evGW@r2SCAN gives KNaBa2Br6 (R3) (+0.75% biaxial strain in the (0001) plane) a calculated band gap of 7.55 eV.
DFT-r2SCAN predicts that Hg7Se4Te3 (R3m) has a volume of 25.6 Å³ per atom.